## bare AlN(10-10), recoil ejection of Al from the surface, kick along the outward normal to the Al atom, which has 4 Al-N bonds to the surface and lies 0.76 Å below the highest atom, 0.93 nm² cell at 0 K
r2SCAN results
pre-kick mean Al-N bond length to the surface: 1.88 Å
Bader effective charge of the struck aluminum atom before momentum transfer: 2.40 e
mean Bader charge ⟨q_N⟩ of its bonding partners before the recoil: -2.35 e